{"compound": "asymmetric 48.9° grain boundary (1 -4 0)/(-10 -2 7) (Σ51) in L12 Al3Li", "method": "r2SCAN", "distance from the center of the largest interstitial hole to the nearest nucleus [Å]": 2.29}